Within r2SCAN, of the electrons alone, at long wavelengths, Ba2GeS4 [Pnma] is found to have a refractive index of 2.221 and a birefringence of 0.108.